[LDA on r2SCAN geometries] Re (#194), deformation-type intrinsic stacking fault (I2) on (0001), under 2% tensile biaxial strain in the plane (remark: not checked against measurements): fault energy per unit area = 233 mJ/m²
[LC-ωPBE-D3(BJ)/SMD//B3LYP-D4] aqueous cleavage of the Si-C bond of Si(CH2SiH3)(OH)2-CH2SiH3 (a cluster model of SiC or SiCO) by water (helped by H2PO4⁻), 3 further explicit waters, etchant at 1 mol/L, an alternative to the lowest path found, direct path with no adduct (remark: this method missed its lab check): ΔG‡ at 25 °C (maximum rise in G from the reactants or any prior minimum) = 157.1 kJ/mol
[transition-state theory with Eckart tunneling on r2SCAN-D4//ωB97X-D3(BJ)] addition reaction WO2Cl2 + Si2H6 → W(SiH3O)2Cl2 in the gas phase (remark: not checked against measurements; spin-contaminated; needs a change of spin, so may be far slower; may be far slower at low pressure; a path in another spin may be far faster; strong spin-orbit coupling is left out): log₁₀ k_∞ at 100 °C (singlet PES, k_∞ in cm³ molec⁻¹ s⁻¹) = -39.9, log₁₀ k_∞ at 200 °C (singlet PES, k_∞ in cm³ molec⁻¹ s⁻¹) = -34.6, log₁₀ k_∞ at 300 °C (singlet PES, k_∞ in cm³ molec⁻¹ s⁻¹) = -31.1, log₁₀ k_∞ at 400 °C (singlet PES, k_∞ in cm³ molec⁻¹ s⁻¹) = -28.6
[rev-vdW-DF2 on r2SCAN+rVV10 geometries] single Re atom on freestanding pristine monolayer 1H-WSe2 (remark: not checked against measurements; a lower state that displaces an atom of the sheet isn't counted): E_b for penetration through the sheet, from the most stable site = 1.15 eV
[DFT (r2SCAN)] amorphous indium gallium zinc oxide with an atomic ratio of In:Ga:Zn = 3:1:2, O atom (neighbours Zn at 2.00 Å (which has 4 O), Zn at 2.05 Å (4 O), In at 2.11 Å (5 O), In at 2.20 Å (5 O); 2.52 Å from the defect) at interstitial H (charge 0; as H on metal; nearest metals Zn at 1.9 Å, In at 2.1 Å, In at 2.4 Å, Zn at 2.8 Å and In at 3.3 Å) (remark: a learned potential made the glass; the structure isn't a minimum in HSE06; this form is never the stable one in HSE06): isotropic hyperfine interaction constant of the ¹⁷O nucleus = -25.4 MHz, smallest-magnitude principal value of the ¹⁷O hyperfine tensor = -7.2 MHz, intermediate-magnitude principal value of the ¹⁷O hyperfine tensor = -7.7 MHz, principal ¹⁷O hyperfine coupling constant of largest magnitude = -61.4 MHz
[ωB97M-V/SMD//B3LYP-D4] aqueous-phase B–N bond scission by HF + H3O⁺ in the SiBN model cluster B(OH)2-NHSiH3, 3 further explicit waters, etchant at 1 mol/L, its parts already together, associative path (remark: this method missed its lab check): gas-phase electronic energy component of the Gibbs free energy of activation at 25 °C = -72.0 kJ/mol, continuum solvation contribution to the Gibbs energy of activation at 25 °C = 36.7 kJ/mol, ΔZPVE term in ΔG‡ (25 °C) = 14.4 kJ/mol, thermal enthalpy contribution to the Gibbs free energy of activation at 25 °C = -0.5 kJ/mol, entropic contribution (−TΔS‡) to the Gibbs free energy of activation at 25 °C = 55.2 kJ/mol
[r2SCAN ΔSCF on r2SCAN+rVV10 geometries] pristine Mo(110), C atom (in C8H10O2Ru; bonded to 2 H, C and Ru; one of 2 alike) of reacted tricarbonyl(2,3-dimethylbutadiene)ruthenium (split into C8H10O2Ru (on Mo) and CO (on Mo)), coverage 0.89 per nm² (remark: not checked against measurements; other products may be lower): core-level C 1s binding-energy shift (relative to C bonded to 2 H, C and Ru in gaseous Ru(dmbd)(CO)3, after adding the adsorbate-free surface's work function) = -1.51 eV, initial-state part of the C 1s shift (relative to C bonded to 2 H, C and Ru in gaseous Ru(dmbd)(CO)3, after adding the adsorbate-free surface's work function) = 0.67 eV, final-state (screening) part of the C 1s shift (relative to C bonded to 2 H, C and Ru in gaseous Ru(dmbd)(CO)3, after adding the adsorbate-free surface's work function) = -2.18 eV
[DFT (r2SCAN)] amorphous In-Ga-Zn oxide (In:Ga:Zn = 5:1:3), In atom (neighbours O at 2.07, 2.17, 2.17, 2.17 and 2.29 Å; nearest metal Zn at 3.19 Å; 4.63 Å from the defect) at an O vacancy (charge +1; the missing O was bonded to 4 In; nearest metals In at 2.0 Å, In at 2.4 Å, In at 2.6 Å, In at 2.6 Å and Zn at 3.3 Å) (remark: not checked against measurements; a learned potential made the glass; it may ionize in a larger cell; this method's Ga and In couplings were 30 to 70% too small in two measured radicals; the isotropic part lacks core polarization): Fermi contact term for ¹¹⁵In = 158 MHz, A_min(¹¹⁵In) (hyperfine principal value of smallest magnitude) = 154 MHz, principal value of A(¹¹⁵In) with the second-largest magnitude = 155 MHz, ¹¹⁵In hyperfine interaction along the principal axis of strongest coupling = 165 MHz
[DFT (r2SCAN)] HfSiO4 (#141), yttrium substituting for hafnium, charge -1, atom: O with 1 Si at 1.60 Å, 1 Hf at 2.17 Å and 1 Y at 2.22 Å, 2.2 Å from the defect: O Bader charge q (ground state) = -1.51 e, change in O Bader charge relative to the perfect crystal = -0.03 e
[r2SCAN on HSE06 geometries] 4H-SiC, nitrogen–nitrogen defect pair (N_i–N_i), 4H polytype, charge +1, spin 1/2, about C1 symmetry, nucleus: N with 1 C at 1.39 Å and 2 Si at 1.67 to 1.73 Å, part of the defect, 2.14 Å from the atom with the most spin (remark: this charge is never the stable one; in a test radical the isotropic part was over 25% off the all-electron value): isotropic hyperfine parameter A_iso of ¹⁴N = 9.23 MHz, axial part b of the ¹⁴N hyperfine interaction (A∥ = a_iso + 2b) = 8.88 MHz
[PBEsol + Boltzmann transport with a constant mean free path] ScZn12 (#139), r2SCAN structure (remark: the same calculation in r2SCAN missed its lab check; the mean Hall coefficient's sign depends on the scattering that is assumed): 295 K ordinary Hall coeff. (low field, B along a, − for electrons, + for holes) = -0.818 ×10⁻¹⁰ m³/C, ordinary weak-field Hall coefficient at 295 K with the field along the c axis (negative for electron-like carriers) = 4.64 ×10⁻¹⁰ m³/C, 295 K ordinary Hall coeff. (low field, avg. over directions, − for electrons, + for holes) = 1.00 ×10⁻¹⁰ m³/C
[hybrid DFT (HSE06)] alpha-Al2O3 (R-3c), C on O's site, charge +4, C relaxed off the site, like an interstitial beside a vacancy: on-site IFC of C (softest axis) = 11.2 eV/Å², on-site IFC of C (intermediate axis) = 44.0 eV/Å², largest eigenvalue of the on-site force-constant matrix of C = 47.4 eV/Å²
[HSE06 ΔSCF] HfO2/GaN(0001) interface, O atom (bonded to 1 Ga at 1.83 Å and 1 Hf at 1.94 Å with an angle of 161°; 1.0 Å into the amorphous HfO2 from the interface at the Ga face (0001) of GaN) in a stack (remark: atoms' shifts narrowly missed their lab check; one small model of the interface): O 1s core-electron binding energy shift (ΔCEBE), with the a-HfO2 interior average set to zero = -0.66 eV
[transition-state theory on rev-vdW-DF2//r2SCAN+rVV10] a-Si3N4 slab terminated by NH2 (4.3 nm⁻²) and NH (4.3 nm⁻²), MoCl5 adsorbed on a full inhibitor layer of acetic acid (bound by AcOH + NH2* → C2H3O2* + NH3; 4.3 per nm²), 1.16 nm² cell (remark: not checked against measurements; one patch of a glass that a learned potential made; the slab has a lower form; with estimated vibrations): log10 of the rate coefficient for molecular desorption in s⁻¹ at 250 °C = 12.5
[ωB97M-V//ωB97X-D3(BJ)] gaseous ReO2(NH2)⁻, anion of: amidodioxorhenium: ground-state multiplicity = 2
[r2SCAN-D4/SMD//B3LYP-D4 with 12 explicit outer waters] reaction [Cu(NO3)(H2O)5]⁺ ⇌ [Cu(NO3)(OH)(H2O)3] + H2O + H⁺ in aqueous solution, ligand, in any protonation state: nitrate (remark: the same calculation in ωB97M-V/SMD missed its lab check; the method's mean absolute error on like measurements is 2.6 log units): pK_a at 25 °C = 3.3